Computed values

## gas-phase dissociative ionization e⁻ + CH2FCHF → CHF=CHF + H⁺ + 2 e⁻, parent molecule: 1,2-difluoroethyl radical
r2SCAN-D4//ωB97X-D3(BJ) results
remark: not checked against measurements
reaction threshold energy from thermochemistry at 0 K: 15.39 eV

## gas-phase dissociative ionization e⁻ + TiCl(NMe2) → Ti(NMe2)⁺ + Cl + 2 e⁻
CCSD(T)//ωB97X-D3(BJ) results
remark: not checked against measurements
reaction threshold energy from thermochemistry at 0 K: 11.15 eV

## dissociative electron attachment to gas-phase GeBrI₃ yielding Br⁻ and GeI₃
r2SCAN-D4//ωB97X-D3(BJ) results
remark: not checked against measurements
reaction threshold energy from thermochemistry at 0 K: -0.48 eV

## gas-phase negative ion formation via e⁻ + RhOCl₂ → RhCl₂⁻ + O
ωB97M-V//ωB97X-D3(BJ) results
remark: not checked against measurements; unsure, as CCSD(T) disagrees
reaction threshold energy from thermochemistry at 0 K: -0.26 eV

## polar dissociation of an isolated VO(OH)₂ molecule to VO(OH)⁺ and OH⁻ by electron impact
PBE0-D3(BJ)//ωB97X-D3(BJ) results
remark: not checked against measurements
reaction threshold energy from thermochemistry at 0 K: 11.13 eV

## gas-phase dissociative ionization e⁻ + WCp(CO)(NO) → WCp(NO) + CO⁺ + 2 e⁻
r2SCAN-D4//ωB97X-D3(BJ) results
remark: not checked against measurements; the double hybrid and the other functionals disagree; a ground state's spin is unsure
reaction threshold energy from thermochemistry at 0 K: 16.53 eV

## Ga(GeH₃)Cl + Cl⁺ + 2e⁻ channel in the electron ionization of gas-phase Ga(GeH₃)Cl₂
PBE0-D3(BJ)//ωB97X-D3(BJ) results
remark: not checked against measurements
reaction threshold energy from thermochemistry at 0 K: 17.16 eV

## gas-phase reaction e + AlF₂(NH₂) → NH₂⁺ + AlF₂ + 2e
PBE0-D3(BJ)//ωB97X-D3(BJ) results
remark: not checked against measurements
reaction threshold energy from thermochemistry at 0 K: 15.50 eV

## the gas-phase ion-pair formation e⁻ + dioxane → C4H7O2⁺ (SMILES [CH]1COCCO1) + H⁻ + e⁻, parent molecule: 1,4-dioxane
PBE0-D3(BJ)//ωB97X-D3(BJ) results
remark: not checked against measurements
reaction threshold energy from thermochemistry at 0 K: 9.80 eV

## electron-impact cracking of ZrF(OH) gas to Zr(OH)⁺ + F + 2e⁻
CCSD(T)//ωB97X-D3(BJ) results
remark: not checked against measurements; a ground state's spin is unsure
reaction threshold energy from thermochemistry at 0 K: 12.88 eV

## the gas-phase dissociative ionization e⁻ + SF2 → SF⁺ + F + 2 e⁻
r2SCAN-D4//ωB97X-D3(BJ) results
remark: not checked against measurements
reaction threshold energy from thermochemistry at 0 K: 13.83 eV

## the gas-phase dissociative ionization e⁻ + SiEt(OMe) → Si(OMe) + C2H5⁺ + 2 e⁻
PBE0-D3(BJ)//ωB97X-D3(BJ) results
remark: not checked against measurements
reaction threshold energy from thermochemistry at 0 K: 11.00 eV

## the gas-phase dissociative ionization e⁻ + Mo(O)MeCl → MoMeCl + O⁺ + 2 e⁻
ωB97M-V//ωB97X-D3(BJ) results
remark: not checked against measurements
reaction threshold energy from thermochemistry at 0 K: 20.33 eV

## the gas-phase dissociative ionization e⁻ + BH3(NH3) → BH2(NH3) + H⁺ + 2 e⁻
CCSD(T)//ωB97X-D3(BJ) results
remark: not checked against measurements
reaction threshold energy from thermochemistry at 0 K: 17.93 eV

## gas-phase dissociative ionization e⁻ + ScCl3(SMe2) → ScCl2(SMe2) + Cl⁺ + 2 e⁻
r2SCAN-D4//ωB97X-D3(BJ) results
remark: not checked against measurements
reaction threshold energy from thermochemistry at 0 K: 18.43 eV

## the gas-phase dissociative ionization e⁻ + Cu(NH2)2 → Cu(NH2) + NH2⁺ + 2 e⁻
ωB97M-V//ωB97X-D3(BJ) results
remark: not checked against measurements; the double hybrid and the other functionals disagree
reaction threshold energy from thermochemistry at 0 K: 13.76 eV

## the gas-phase dissociative electron attachment e⁻ + MoO2Cl2(SMe2) → MoO2Cl2⁻ + Me2S
r2SCAN-D4//ωB97X-D3(BJ) results
remark: not checked against measurements
reaction threshold energy from thermochemistry at 0 K: -1.82 eV

## the gas-phase dissociative ionization e⁻ + GeH2(NMe2) → GeH2⁺ (as loosely held pieces) + NMe2 + 2 e⁻
B2GP-PLYP-D3(BJ)//ωB97X-D3(BJ) results
remark: not checked against measurements
reaction threshold energy from thermochemistry at 0 K: 10.93 eV

## the gas-phase dissociative electron attachment e⁻ + RuF(OH) → Ru(OH) + F⁻
B2GP-PLYP-D3(BJ)//ωB97X-D3(BJ) results
remark: not checked against measurements
reaction threshold energy from thermochemistry at 0 K: 1.77 eV

## dissociative electron attachment to gas-phase RhBr(CO)₂ yielding Br⁻ and Rh(CO)₂
CCSD(T)//ωB97X-D3(BJ) results
remark: not checked against measurements
reaction threshold energy from thermochemistry at 0 K: -0.01 eV

## gas-phase dissociative electron attachment e⁻ + MeNHNH2 → NHMe⁻ + NH2, parent molecule: methylhydrazine
r2SCAN-D4//ωB97X-D3(BJ) results
remark: not checked against measurements
reaction threshold energy from thermochemistry at 0 K: 2.11 eV

## the gas-phase ion-pair formation e⁻ + Sn(NH2)3 → Sn(NH2)2⁺ + NH2⁻ + e⁻
B2GP-PLYP-D3(BJ)//ωB97X-D3(BJ) results
remark: not checked against measurements
reaction threshold energy from thermochemistry at 0 K: 8.95 eV

## gas-phase dissociative electron attachment e⁻ + SiH3(nPr) → SiH3 + nPr⁻
B2GP-PLYP-D3(BJ)//ωB97X-D3(BJ) results
remark: not checked against measurements
reaction threshold energy from thermochemistry at 0 K: 3.66 eV

## gas-phase dissociative electron attachment e⁻ + Ta(NtBu)H → Ta(NtBu) + H⁻
B2GP-PLYP-D3(BJ)//ωB97X-D3(BJ) results
remark: not checked against measurements; a ground state's spin is unsure; lacks the spin-orbit correction
reaction threshold energy from thermochemistry at 0 K: 2.08 eV